First-principles data

HSE06 run on trigonal InGeP in P3m1, trigonal finished: computed energy band gap = 0.00 eV
LDA run on trigonal NbSnPtS₆ in P3m1, trigonal finished: density of states within about 0.2 eV of the Fermi energy = 0.266 states/eV per atom
SG4 run on orthorhombic HgBe₂Te₃ in Imm2, orthorhombic finished: bulk modulus = 54 GPa
GW (G₀W₀@r²SCAN) run on monoclinic In₂AlP₂As in Cm, monoclinic, in the In₂GaP₂As lattice finished: computed energy band gap = 1.78 eV